Computed values

HfZrO₄ (#7), complex of a Zr vacancy defect and substitutional W on the Hf site, polar orthorhombic phase, Hf and Zr in alternate (001) planes, charge 0, atom: Zr with 6 O at 1.98 to 2.30 Å, 3.4 Å from the defect by r2SCAN meta-GGA -> Bader charge of Zr (ground state) 2.63 e, change in the Bader charge of Zr (from the perfect crystal) -0.04 e
wurtzite GaN (P63mc), Be on Ga's site next to interstitial Be, charge +1, Cs symmetry, local vibrational mode: the 8th highest of 10, in a phonon gap by r2SCAN meta-GGA (remark: its lab check passed, but had no case like this) -> harmonic wavenumber 451 cm-1
amorphous Ga-Zn oxide (Ga:Zn = 5:1), O atom (of a hydroxyl; neighbours Ga at 1.91 Å (which has 5 O), Ga at 1.91 Å (6 O); H at 0.971 Å; 0.97 Å from the defect) at interstitial H (charge +1; as a hydroxyl; nearest metals Ga at 2.3 Å, Ga at 2.4 Å, Ga at 2.7 Å, Ga at 2.9 Å and Ga at 3.1 Å) by HSE06 on r2SCAN geometries (remark: such values missed their lab check; a learned potential made the glass; the sign means little, as η is near 1) -> quadrupole coupling C_Q of ¹⁷O 7.26 MHz, field-gradient asymmetry η 0.73
(101̄0)-oriented 180° wall in LiNbO₃ (R3c), X wall, -1% biaxial strain in the (0001) plane by r2SCAN+rVV10 (remark: not checked against measurements; the cell's two walls differ) -> field that removes the barrier for the whole wall to move at 0 K 4.3 MV/cm